[MACE-MPA-0 (machine-learned potential)] L12 FeNi3 (Pm-3m, cubic), Fe-site Be, 1 in 8: ΔE_sub = -0.30 eV
[DFT-PBEsol] Al3Ba4GaMg4 (I4mm, tetragonal): DOS near EF (about ±0.4 eV) = 0.779 states/eV per atom, excess enthalpy over a mechanical mixture of P4/nmm BaMgGa and P4/nmm BaMgAl = 0.782 meV atom⁻¹
[TASK] PSSc4Se2 (P2/m, monoclinic), S-site Te, 1 in 4: DOS near EF (about ±0.4 eV) = 0.445 states/eV per atom
[DFT-PBEsol] LaLu7O28Si8 (P1, triclinic): εs = 10.5
[AM05] BaCa2In2Mg2 (R-3m, rhombohedral), (11-20)-oriented surface, 7.6 Å film: DOS near EF (about ±0.2 eV) = 0.947 states/eV per atom
[DFT (r2SCAN)] AgAuCu2 (Pmmm, orthorhombic), (110)-oriented surface, 4.4 Å film: theoretical band gap = 0.00 eV
[r2SCAN+D3(BJ)] Zr5P2Se4 (C2/m), neutral P-on-Se antisite (6-fold site), 33-atom cell, from the pure elements: energy of formation = -0.01 eV
[DFT-PBEsol] BaFe2O9PbSr2 (P-3m1, trigonal): total magnetic moment per atom = 0.48 Bohr magnetons per atom
[r2SCAN+SOC] La2Pd5Zn2 (P4/mmm, tetragonal), neutral Zn monovacancy, 36-atom cell: DOS near EF (about ±0.4 eV) = 0.416 states/eV per atom
[PET-OMat-S (machine-learned potential)] Ir3Ru3W2 (P-6m2, hexagonal), neutral antisite W on the Ru sublattice, 24-atom cell, from the pure elements: energy of formation = 0.49 eV
[r2SCAN+D3(BJ)-ATM+SOC] Au2BaBiIn (I-4m2, tetragonal), (100)-oriented surface, 7.0 Å film: work function = 3.68 eV
[OFR2] Mg6PtRh2 (P-3m1, trigonal): DOS near EF (about ±0.4 eV) = 0.332 states/eV per atom
[r2SCAN+rVV10] F2MnSr2Te2 (P-4m2, tetragonal), Mn-site Bi, 1 in 4: total spin moment ms of the cell = 4 μB, maximum local spin moment = 4.459 μB
[PBEsol+DMFT] AgAu9Mn2 (P4/mmm, tetragonal) (remark: not the ground state): largest long-lived d-shell local moment in the paramagnetic state = 3.900 μB, largest instantaneous d-shell magnetic moment = 3.972 μB
[GW (G₀W₀@r2SCAN)] HP2-S2Si, Si-site Ni (site 3 of 3), 1 in 12: theoretical width of the largest electronic gap close to EF = 1.872 eV, theoretical occupied-unoccupied gap = 1.872 eV
[PET-MAD-S 1.6 (machine-learned potential)] Al5Rh4Ru (P4/mmm, tetragonal), (110)-oriented surface, 6.3 Å film: specific surface energy = 2.24 J m-2
[hybrid DFT (HSE06)] CaLa2Pt2 (P4/mbm, tetragonal): theoretical band gap = 0.00 eV
[hybrid DFT (HSE06)] Ir3Ru (P63/mmc, hexagonal), (10-11)-oriented surface, 9.6 Å film: work function = 4.89 eV
[DFT (r2SCAN)] ordered Rb1.5K0.5S (P-4m2, tetragonal), S-site P, 1 in 8: lattice parameter a = 5.457 Å, unit-cell parameter c = 7.743 Å, average distance from the dopant site to its 8 nearest neighbors = 3.413 Å, relative variation of the volume per atom = 1.565 %
[DFT (r2SCAN)] Ca2Ga6Y, thin (10-10)-oriented layer, about 13 Å thick ({11-20} on the underlying hexagonal axes): work function = 4.17 eV
[HISS] scheelite-type LuO4V (I41/a, tetragonal), vanadium-site Ag, 1 in 4 (remark: doubtful): theoretical width of the largest electronic gap close to EF = 2.563 eV; vs experiment: undoped LuO4V (I41/amd): band gap 3.8 eV (single crystal)
[hybrid DFT (HSE06)] Al2Cu2Pd2TiZr (P-4m2, tetragonal), neutral antisite Cu on the Pd sublattice, 32-atom cell: DOS near EF (about ±0.4 eV) = 0.290 states/eV per atom
[DFT (LDA)] Ca2GeZn3 (Pmc21, orthorhombic): theoretical band gap = 0.00 eV
[DFT (r2SCAN)] ilmenite O3SnZn, Sn-site Ta, 25% Ta: lattice parameter a = 5.336 Å, unit-cell parameter c = 14.03 Å, average distance from the dopant site to its 6 nearest neighbors = 2.017 Å, relative variation of the volume per atom = 1.151 %